Calculated properties

At the HSE06 on r2SCAN geometries level, an O atom (bonded to 3 In; 3.85 Å from the defect) at an O vacancy (charge +2; the missing O was bonded to 3 In; nearest metals In at 1.8 Å, In at 2.1 Å, In at 2.5 Å, In at 3.3 Å and Ga at 3.3 Å) in amorphous indium gallium oxide with an atomic In:Ga ratio of 2:1 (remark: such values missed their lab check; a learned potential made the glass; includes a lasting rearrangement of the glass) shows an oxygen-17 quadrupolar coupling C_Q of 6.10 MHz.